Simulation summary

Crystal	Symmetry	Theory	Result
C$_{12}$H$_{16}$Br$_4$CuN$_2$	P$\bar{1}$	r2SCAN+rVV10	mean net atomic charge of N from Bader analysis -1.36 e; mean net atomic charge of H from Bader analysis 0.15 e; mean net atomic charge of Cu from Bader analysis 0.78 e; mean net atomic charge of C from Bader analysis 0.16 e; mean net atomic charge of Br from Bader analysis -0.59 e
SrAg$_6$Ge$_2$	P4/mmm	DFT (r2SCAN)	mean net atomic charge of Sr from Bader analysis 1.42 e; mean net atomic charge of Ag from Bader analysis -0.10 e; mean net atomic charge of Ge from Bader analysis -0.41 e
La$_3$CrAl$_3$Ge$_2$	P$\bar{6}$2m	DFT (r2SCAN)	mean net atomic charge of La from Bader analysis 1.30 e; mean net atomic charge of Cr from Bader analysis -0.46 e; mean net atomic charge of Al from Bader analysis 0.02 e; mean net atomic charge of Ge from Bader analysis -1.76 e
Y$_3$CTe$_2$	C2/c	r2SCAN+rVV10	mean net atomic charge of Y from Bader analysis 1.72 e; mean net atomic charge of C from Bader analysis -2.32 e; mean net atomic charge of Te from Bader analysis -1.43 e